Computed values

At the HSE06 level, ordered Mg₀.₂₅Hg₀.₇₅Te (Amm2) (on the lattice of CdHg3Te4) shows a calculated lowest direct band-gap energy E_dir of 0.492 eV. At the r2SCAN level, ordered Ta₁.₅Nb₀.₅MoC₃ (P3m1) shows a volume per atom of 10.9 Å^3/atom. According to DD-r2SCANH, beta-NaN₃ has a calculated lowest direct band-gap energy E_dir of 8.330 eV. At the MS0 level, IrRu₂ (I4/mmm) shows a calculated electronic band gap of 0.00 eV. At the r2SCAN level, TiGeO4 (Cmmm) (-0.75% uniaxial strain along [001]) shows a largest O–ligand distance in the first coordination shell of 1.994 Å and a mean strain normal to the load axis of 0.242 %. According to LAK, LiHfPtIn (F-43m) has a directionally averaged hole effective mass (harmonic mean) of 0.515 m₀. According to r2SCAN, Ba2SrLaO4 (C2/m) has an E_f of -2.90 eV/atom. According to B3PW91, BaSiO3 (Pm-3m) (on the lattice of SrSiO3) has a calculated lowest direct band-gap energy E_dir of 4.784 eV. At the GFN1-xTB (tight binding) level, GaAl4As4P (I-4m2) shows a single-crystal elastic constant C44 of 40.22 GPa, a VRH Poisson's ratio of 0.298, an empirical-model Hv of 4.595 GPa, a polycrystalline longitudinal sound velocity of 5.249 km s⁻¹, an aggregate shear-wave velocity V_S of 2.816 km s⁻¹ and a Debye characteristic temperature from elastic data of 334.1 K. At the HSE03+SOC level, LuInF₄ (C2/c) shows a volume per atom of 19.1 Å^3/atom. At the r2SCAN level, akimotoite (MgSiO3) (R-3) (-1.5% uniaxial strain along [1-100]) shows a mean strain normal to the load axis of 0.364 %. According to MACE-MPA-0 (machine-learned potential), V₄InZnC₂ (P6̄m2) (remark: without LO-TO splitting) has a top zone-centre optical mode of 569 1/cm.